First-principles data

| crystal | case | theory | remark | core-level O 1s binding-energy shift (relative to its element's mean in the defect-free film) [eV] |
|---|---|---|---|---|
| amorphous InGaZnO4 | O atom (neighbours Zn at 1.89 Å (which has 5 O), Zn at 1.95 Å (3 O), In at 2.05 Å (6 O); 2.84 Å from the defect) at an O vacancy holding two H (charge 0; as two H on metals; the missing O was bonded to 3 In and 1 Zn; nearest metals In at 2.1 Å, In at 2.3 Å, Zn at 2.3 Å, In at 2.4 Å and Zn at 2.9 Å) | LAK ΔSCF on r2SCAN geometries | not checked against measurements; a learned potential made the glass; includes a lasting rearrangement of the glass | -0.58 |